Calculated properties

formula & case & functional & remark & C_Q (e²qQ/h) of ¹⁷O [MHz] \\
\hline
a-InGaZnO₄ (cooling rate 270 K/ps) & O atom (bonded to 3 Ga; 2.90 Å from the defect) at an O vacancy (charge 0; the missing O was bonded to 1 Ga and 2 Zn; nearest metals Ga at 1.5 Å, Zn at 1.7 Å, Zn at 1.9 Å, Ga at 2.7 Å and Ga at 2.7 Å) & LAK on r2SCAN geometries & such values missed their lab check; a learned potential made the glass; includes a lasting rearrangement of the glass & 6.31 \\